Calculated properties

* [Ga(NO3)2(H2O)4]⁺(aq), octahedral, singlet, ligand bound by 2 O; ligand, in any protonation state: nitrate: ωB97M-V/SMD//B3LYP-D4 with 12 explicit outer waters total intrinsic atomic orbital (IAO) charge on the outer waters 0.53 e
* gaseous RhF3: PBE0-D3(BJ) d_min(Rh-F), central atom to ligand 1.810 Å, upper end of the range of central Rh to ligand F distances 1.845 Å, intrinsic atomic orbital (IAO) charge of the central Rh atom 1.44 e, Bader partial charge on the Rh centre 1.58 e
* polar orthorhombic (Pca21) Hf0.5Zr0.5O2 with Er on 6.25% of the cation sites and compensating vacancies on 1.56% of the O sites, (001) film at +2% biaxial strain, one quasi-random Hf15Zr15Er2O63 cell: r2SCAN+rVV10 V/N_cation 34.79 Å^3, mean polar shift of the anions from ideal fluorite positions 0.253 Å, mean biaxial stress (tension positive) 8.1 GPa
* monoclinic zirconium(IV) oxide (space group No. 14), point defect Na_i: HSE06 hybrid DFT (remark: a lower state may be missing; this method missed its lab check on levels) luminescence band width at 300 K for capture of a hole by the defect with charge 0 0.61 eV
* loss of iodine to the surface, cyclo[CH(SiI3)CHCHCHCH]* → cyclo[CH(SiI2)CHCHCHCH]* + I*, on Si-terminated C54-TiSi2(111): RPBE//rev-vdW-DF2 (remark: the barrier may be too low, as DFT didn't follow the whole path; the reactant is unbound in this method, so this means little) intrinsic activation energy of the surface step, from the adsorbed reactant 0.66 eV
* Mo(110) (clean surface), reaction HexSH → C6H13S* + H* (by S-H scission; HexSH = hexanethiol), 10 Pa gas pressure, 1.12 nm² cell: transition-state theory on rev-vdW-DF2//r2SCAN+rVV10 (remark: this method missed its lab check on sticking probabilities; an upper limit; no saddle was found) log10 of net reaction events per site per second at 150 °C, disregarding competing reactions 4.4, log10 of net reaction events per site per second at 250 °C, disregarding competing reactions 4.3, log10 of net reaction events per site per second at 350 °C, disregarding competing reactions 4.3, log10 of net reaction events per site per second at 450 °C, disregarding competing reactions 4.3
* entrance-channel complex of the gas-phase IrCl(CO)2 + SiH2Cl2 → IrH(SiHCl2)Cl(CO)2 oxidative addition, spin multiplicity 1: PW6B95-D3(BJ)//ωB97X-D3(BJ) (remark: not checked against measurements) ΔH(298 K) relative to separated reactants -66.6 kJ/mol
* extra O atom at an interstitial site near the amorphous Al2O3/amorphous InGa3Zn2O8 interface, 0.9 Å into the amorphous InGa3Zn2O8 from interface 2, bonded to 1 Al + 1 Ga + 1 O at charge +2, bonded to 1 Ga + 1 In + 1 Zn at charge -2: TASK (remark: one site in one model; the glass itself may hold the carrier; includes a wider rearrangement of the stack; the defect moves or rebonds away from this site; not converged with the cell's size; its depth differs with its charge; the same calculation in HSE06 missed its lab check) Fermi level above the amorphous InGa3Zn2O8 VBM at which charge states 0 and -2 have equal formation energy 0.45 eV
* amorphous In-Ga-Zn oxide (In:Ga:Zn = 5:1:3), In atom (bonded to 6 O; 2.60 Å from the defect) at interstitial H (charge -1; as a hydroxyl; nearest metals In at 2.5 Å, In at 2.6 Å, In at 2.6 Å, In at 2.7 Å and Zn at 3.4 Å): LAK on r2SCAN geometries (remark: such values missed their lab check, which had only other elements; a learned potential made the glass; it may ionize in a larger cell; metals trap two of the electrons, and in HSE06 such forms are almost never as stable as charge +1; includes a lasting rearrangement of the glass) C_Q(¹¹⁵In) -169 MHz
* Al7InN8 (space group No. 8), point defect Sb_Al, ordered-alloy cell, site 2a, N coordination number 4, mean interatomic distance to these N atoms 1.91 Å: DD-RSH-CAM r_min(Sb–N), charge state q = +2 1.97 Å, Δr(Sb) from the lattice site, q = +2 0.01 Å, r_min(Sb–N), charge state q = +1 2.03 Å, Δr(Sb) from the lattice site, q = +1 0.13 Å, r_min(Sb–N), charge state q = 0 2.06 Å, Δr(Sb) from the lattice site, q = 0 0.13 Å
* beta-trisilicon tetranitride, V_N–Ge_Si complex, charge 0, spin 1/2, on the N site with 3 Si at a mean 1.73 Å, about Cs symmetry, nucleus: Si with 3 N at 1.71 to 1.73 Å, 3.25 Å from the atom with the most spin: r2SCAN on HSE06 geometries (remark: the isotropic part lacks core polarization) ²⁹Si Fermi contact term -402 MHz, anisotropic ²⁹Si hyperfine constant b (A∥ = a + 2b) -28.2 MHz
* isolated neutral H–Ir atom pair, state: lowest found, energy reference: free atoms: scalar-relativistic PBE0 (remark: not checked against measurements) E_int at R = 0.3 Å 513.0 eV, E_int at R = 0.35 Å 353.0 eV, E_int at R = 0.4 Å 249.9 eV
* a-InGaZnO (In:Ga:Zn = 3:1:2), O atom (bonded to 1 In, 1 Ga and 2 Zn; 3.94 Å from the defect) at interstitial H (charge -1; as H on metal; nearest metals Zn at 1.8 Å, In at 1.9 Å, Zn at 2.5 Å, In at 2.7 Å and Ga at 3.3 Å): HSE06 on r2SCAN geometries (remark: such values missed their lab check; a learned potential made the glass; usually not the lowest form at this charge; includes a lasting rearrangement of the glass; the sign means little, as η is near 1) C_Q(¹⁷O) -2.12 MHz
* amorphous ternary oxide containing gallium and zinc in a mole ratio of 2 to 1, Ga atom (bonded to 4 O at 1.82 to 1.86 Å) (the lower in coupling of 2 such), quenched, defect-free, sample ID 1: r2SCAN with semicore states (remark: such values missed their lab check; a learned potential made the glass) ⁷¹Ga quadrupolar coupling constant C_Q -6.6 MHz
* monolayer SnSe in the SnS structure, zigzag strain: +4%, armchair axis: fixed, ions relaxed, initial structure: polar: r2SCAN meta-GGA (remark: not checked against measurements) a_armchair 4.609 Å, unit-cell length along the zig-zag direction 4.324 Å, thickness measured from the bottom atomic plane to the top atomic plane 2.87 Å, polar metal displacement (armchair direction) 0.479 Å, 2D electric polarization in the plane of the sheet 329 pC/m, Z_eff per metal atom over its polar displacement 4.3 e
* the bcc Mo(110) / about 10 Å of melt-quenched TaN / fcc Cu(111) junction, mean of 3 small samples, listed from the bottom up, matched at 11:14 surface cells, strained by up to 1.7%, each crystal's close-packed rows turned from the last one's by 4°: r2SCAN meta-GGA (remark: this method missed its lab check; a learned potential made the glass) W_sep,rigid at the weakest cut 3.00 J/m^2, relaxed separation work at the cut weakest under rigid separation 2.82 J/m^2
* tantalum disilicide (space group No. 180), Ag_i migration: r2SCAN meta-GGA local magnetic moment on Ag in the transition state 0.0 μB, defect relaxation volume in the saddle-point configuration 22.9 Å^3, closest Ag-Si contact in the saddle-point configuration 2.58 Å, closest Ag-Ta contact in the saddle-point configuration 2.71 Å
* gas-phase dissociation SbMe2(NHMe) → SbMe2 + NHMe: B2GP-PLYP-D3(BJ)//ωB97X-D3(BJ) (remark: not checked against measurements) bond cleavage energy at 0 K 2.48 eV
* amorphous TiO2 with 4.1 OH per nm², reaction SiMe3(NMe2) → SiC5H15N(H)* (in which the surface's O-H bond parts, with what it took from the surface in brackets; SiMe3(NMe2) = (dimethylamino)trimethylsilane), 1.46 nm² cell, gas at 10 Pa: transition-state theory on HSE06-D3(BJ)//r2SCAN+rVV10 (remark: r2SCAN+rVV10 missed its lab check on sticking probabilities; no saddle was found; one patch of a glass that a learned potential made; the product can fall back, so it assumes a further step that takes 1 s) log10 of net reaction events per site per second at 150 °C, disregarding competing reactions 4.1, log10 of net reaction events per site per second at 250 °C, disregarding competing reactions 0.8, log10 of net reaction events per site per second at 350 °C, disregarding competing reactions -1.7, log10 of net reaction events per site per second at 450 °C, disregarding competing reactions -3.5
* zirconium adatom on nickel (111): transition-state theory on r2SCAN+rVV10 with RPBE's prefactor (remark: this method missed its lab check on barriers; only a scale, as the barrier is under 3 kT) hopping rate per path in the easiest direction at 250 °C 1.5e+11 s⁻¹, hopping rate per path in the easiest direction at 400 °C 2.7e+11 s⁻¹
* isolated neutral Ge–Au atom pair, lowest state identified, spin-unrestricted SCF: scalar-relativistic r2SCAN total spin squared ⟨S²⟩ at an interatomic distance of 0.8 Å 0.76, total spin squared ⟨S²⟩ at an interatomic distance of 0.9 Å 0.75, total spin squared ⟨S²⟩ at an interatomic distance of 1 Å 3.76, total spin squared ⟨S²⟩ at an interatomic distance of 1.1 Å 3.76, total spin squared ⟨S²⟩ at an interatomic distance of 1.2 Å 0.75, total spin squared ⟨S²⟩ at an interatomic distance of 1.3 Å 0.76
* oxygen vacancy in 3:2:1 amorphous In-Ga-Zn oxide (In:Ga:Zn cation ratio), avg. over O sites with 1 O–In, 2 O–Ga and 1 O–Zn bonds: r2SCAN meta-GGA (remark: a learned potential made the glass; not checked against measurements) ΔE vs the average O site for the +2 charge state 0.03 eV
* Hf0.5Zr0.5O2:Ti (Pca2₁, Ti on 3.12% of cation sites), zero stress, single Zr16Hf15TiO64 SQS, lowest-energy unconstrained switching path found, 32 f.u. reversed: HSE06 on r2SCAN+rVV10 geometries calculated electronic band gap (at the transition state) 5.0 eV
* La_Zr substitution in the TiN(001)/amorphous ZrO2/TiN(001) sandwich containing 5.2 extra O per nm², 8.9 angstrom from the electrode's outer atomic plane at interface no. 1, inside non-crystalline ZrO2, bonding partners 6 O, 8.6×10¹³ per square centimetre: r2SCAN meta-GGA (remark: one site in one model; the charge is unsure) defect charge state with EF aligned to the electrode Fermi level -1 e